Calculated properties

At the PBE0-D3(BJ)//ωB97X-D3(BJ) level, the gas-phase dissociative ionization e⁻ + BMe2(dmp) → BMe2 + dmp⁺ (rearranged) + 2 e⁻ (dmp: 3-dimethylaminopropyl) (remark: not checked against measurements) shows a thermochemical threshold energy at 0 K of 9.77 eV.
According to r²SCAN, Rh on Ga's site in zinc-blende GaP (F-43m) (in its lowest form at each charge) (remark: the spin is unsure; not checked against measurements) has a relaxation volume (charge 0) of -5.4 Å³, a slope of the formation energy with tensile biaxial strain in the (001) plane (charge 0, minimum over orientations) of -46 meV/%, a slope of the formation energy with tensile biaxial strain in the (001) plane (charge 0, maximum over orientations) of 74 meV/%, a slope of the formation energy with tensile strain under uniaxial stress along [110] (charge 0, minimum over orientations) of -95 meV/% and a slope of the formation energy with tensile strain under uniaxial stress along [110] (charge 0, maximum over orientations) of 50 meV/%.
According to DD-PBE0 on r²SCAN geometries, an added Co atom in a-Al3O3N (Fermi level at mid-gap) (remark: not checked against measurements; a learned potential made the glass) has a most stable charge state of 1 e.
At the ωB97M-V/SMD//B3LYP-D4 level, the aqueous reaction SiF3-NHSi(NH2)3 + OH⁻ (Si–N scission, SiN_x cluster model) (3 further explicit waters, etchant at 1 mol/L, associative path) (remark: this method missed its lab check; the change with temperature is unreliable; ωB97M-V's Si-N barriers are far below those from measured etch rates) shows a Gibbs energy barrier at 80 °C (largest rise from the reactants or any minimum reached first) of 65.0 kJ/mol and a log10 of the Eyring rate per bond in s⁻¹ (80 °C, 1 mol/L of etchant) of 3.3.
According to PBEsol ΔSCF on r²SCAN+rVV10 geometries, a C atom (in C2H5Zn; bonded to 2 H, C and Zn) of the adsorbed product of the step ZnEt2 → ZnEt* + Et* on TiN(100) (clean surface) (coverage 0.86 per nm²) (remark: not checked against measurements; the product may have lower forms) has a core-level C 1s binding-energy shift (relative to C bonded to 2 H, C and Zn in gaseous ZnEt2, after adding the adsorbate-free surface's work function) of -2.73 eV.
At the HSE06 on r²SCAN geometries level, AlSb (F-43m) with Be on 3.12% of the Al sites (5.4×10²⁰ cm⁻³) (periodic array of neutral dopants, at the undoped r2SCAN+rVV10 lattice, no spin-orbit coupling) (remark: not checked against measurements) shows a Fermi level below the valence band edge (undoped host with as many holes in jellium) of 0.180 eV.
According to PBEsol, the band of the skeletal bend at CH bonded to two C (mixed with the skeletal bend at CH bonded to Al and two C; the lower in wavenumber of 2 such; one mode per cell) at the reacting site after the step RuCp2 → Ru(C5H5)* + C5H5* on clean (111) surface of aluminum (1.1 nm² cell) (remark: such values missed their lab check in r2SCAN+rVV10; the product may have lower forms) has a harmonic wavenumber of 569 cm-1.
At the optB88-vdW on rev-vdW-DF2 geometries level, an ordered monolayer of the sulfonic acid C12H26O3S (R-SO3H → RSO3* + H*, R = dodecyl, H* on a surface anion) on bare β-Ga2O3(010) (4.37 molecules per nm², 3 per cell) (remark: not checked against measurements; the uncoated surface has a lower, rebuilt form) shows a reaction energy per molecule (from the uncoated surface and the gas, negative if favourable) of -4.16 eV.
At the r²SCAN level, substitutional indium (In_Hf) near the interface in an amorphous HfO2-on-InGaZn4O7 stack, both layers amorphous (2.6 Å into the amorphous HfO2 from interface 1, at a site bonded to 7 O) (remark: one site in one model; includes a wider rearrangement of the stack; involves a charge at which the stack's own anions bond to each other; the same calculation in HSE06 missed its lab check) shows a transition level above valence band of amorphous InGaZn4O7 (+1/-1) of 0.58 eV.
At the DD-r²SCAN level, Si on Hf's site next to W on Hf's site in monoclinic HfO2 (P21/c) (net spin 1 μB at charge -1 and 2 μB at charge -2, in a metastable form at charge -1) (remark: may be a broken-symmetry spin state) shows a transition level above valence band (-1/-2) of 5.20 eV and a transition level below conduction band (-1/-2) of 1.38 eV.
At the PW6B95-D3(BJ)//ωB97X-D3(BJ) level, the post-reaction complex of the ligand exchange TaCl5 + In(CH3)3 → Ta(CH3)Cl4 + In(CH3)2Cl in the gas phase (singlet) (remark: not checked against measurements) shows an enthalpy at 298 K relative to the separated reactants of -113.7 kJ/mol.
At the HSE06 level, a cadmium-on-silicon substitution in HfSiO4 (I41/amd) (remark: the host's gap may be too narrow) shows a transition level above valence band (-2/-4) of 6.61 eV and a transition level below conduction band (-2/-4) of 0.63 eV.
According to HSE06, a defect pair of a gallium-on-hafnium substitution and a nitrogen-on-oxygen substitution in HfZrO4 (Pc) (polar orthorhombic phase, Hf and Zr in alternate (001) planes, charge +3, spin 1/2, on the O site with 1 Hf and 2 Zr at a mean 2.11 Å, about C1 symmetry, nucleus: O with 2 Zr at 2.05 to 2.17 Å and 1 Hf at 2.12 Å, 3.92 Å from the atom with the most spin) has a principal ¹⁷O hyperfine value (smallest in size) of -0.75 MHz, a principal ¹⁷O hyperfine value (middle in size) of -0.77 MHz, a principal ¹⁷O hyperfine value (largest in size) of -3.70 MHz and a core-polarization part of the isotropic ¹⁷O hyperfine coupling of 0.62 MHz.
According to r²SCAN, Sn on Ga's site next to a vacancy of As in zinc-blende GaAs (F-43m) (net spin 1 μB at charge +1 and 0 μB at charge 0, in a metastable form at charge +1) (remark: one charge is never the lowest (negative U); from an extrapolated curve; such values missed their lab check) has a relaxation energy (charge +1, from the geometry of charge 0) of 0.37 eV.
According to PBEsol on r²SCAN geometries, magnesium diffusion via vacancies in MoSi2 (I4/mmm) (on Si's site, paired with a vacancy of Si) (remark: the same calculation in r2SCAN missed its lab check; may not be converged with the cell's size) has an activation energy of diffusion at a fixed vacancy concentration of 0.89 eV.
According to detailed balance with unit sticking on r²SCAN+rVV10//rev-vdW-DF2, CH3F* on Al-terminated D0₂₃ (tI16) ZrAl3(110) (remark: the same calculation in rev-vdW-DF2 missed its lab check on binding energies) has a log10 of the desorption rate constant in s⁻¹ (200 °C) of 11.5, a log10 of the desorption rate constant in s⁻¹ (300 °C) of 11.9 and a log10 of the desorption rate constant in s⁻¹ (400 °C) of 12.2.
At the level of a collision-limit estimate on PBE0-D3(BJ), the gas-phase reaction B(SiCl3)Cl2 → BCl2 + SiCl3 (remark: not checked against measurements) shows a log10 of an upper bound on the high-pressure rate constant in s⁻¹ (200 °C) of -19.4, a log10 of an upper bound on the high-pressure rate constant in s⁻¹ (300 °C) of -12.6 and a log10 of an upper bound on the high-pressure rate constant in s⁻¹ (400 °C) of -7.9.
At the r²SCAN+rVV10 level, the band of the skeletal bend at N bonded to two C and two Ru (mixed with the motion of the slab's own bonds; the 3rd highest in wavenumber of 3 such; one mode per cell) at the reacting site after the step Ti(NMe2)4 → Ti(NMe2)3* + NMe2* on p(2×2)-O on Ru(0001) at a quarter monolayer in hcp hollows (1.0 nm² cell) (remark: not checked against measurements; the product may have lower forms) shows an infrared intensity (per cell, field normal to the surface) of 0.2 km/mol.
At the r²SCAN+rVV10 level, the band of the rock of NH2 bonded to Si (mixed with the bend of CH bonded to two C and Ru; 2 modes per cell) at the reacting site after the step N-H* + RuCp2 → N-Ru(C5H5)* + CpH on (0001) face of beta-Si3N4 carrying 6.0 NH2 sites and 6.0 NH sites per nm² (1.5 nm² cell) (remark: such values missed their lab check in r2SCAN+rVV10; the product may have lower forms) shows a harmonic wavenumber (intensity-weighted mean) of 909 cm-1 and a harmonic wavenumber with D in place of H of 717 cm-1.
According to r²SCAN+rVV10, a cubic-derived (Fm-3m) ZrO2 (111) film with 5 layers of metal ions and vacuum on both sides (with 2 × (O replaced by 2 F) on each face per 45 Å² cell) (remark: not checked against measurements; the film left that phase as it relaxed, and what it became depends on the search) has an excess stress per face along the cell's 7.18 Å edge (positive if tensile) of 1.86 N/m, an excess stress per face perpendicular to the cell's 7.18 Å edge (positive if tensile) of 1.86 N/m and a magnitude of the shear excess stress per face along the cell's 7.18 Å edge of 0.00 N/m.
At the rev-vdW-DF2 level, Ni_5/SiO2(101) (α-cristobalite, 2.4 OSiMe3 nm⁻², 2.4 OH nm⁻²) (unreacted with the surface) (remark: the same calculation in r2SCAN+rVV10 missed its lab check; may include a change of the surface itself; an atom lies within the surface; rests on an intact structure that is metastable against reacting with the surface; the flat form isn't level) shows an energy of the heaped or upright form less the flat-lying form of -0.87 eV.
According to G0W0@ωB97X-D3(BJ)//ωB97X-D3(BJ), gaseous InCl(NMe2) (name: chloro(dimethylamido)indium) (remark: not checked against measurements) has a binding energy of occupied level 19 (counted from the highest, with levels of like energy grouped) of 23.8 eV, a binding energy of occupied level 20 (counted from the highest, with levels of like energy grouped) of 24.0 eV, a binding energy of occupied level 21 (counted from the highest, with levels of like energy grouped) of 28.3 eV and a binding energy of occupied level 22 (counted from the highest, with levels of like energy grouped) of 29.2 eV.
At the PBE0-D3(BJ)//ωB97X-D3(BJ) level, the gas-phase dissociative electron attachment e⁻ + AlMe2(iPr-amd) → AlMe2⁻ + iPr-amd (iPr-amd: N,N'-diisopropylacetamidinato) (remark: not checked against measurements) shows a thermochemical threshold energy at 0 K of 4.30 eV.
At the PBEsol level, a single Ag adatom on monolayer MoSe2 (unreacted with the surface) (remark: the same calculation in r2SCAN+rVV10 missed its lab check) shows a binding energy against the free atom (positive if bound) of 0.82 eV.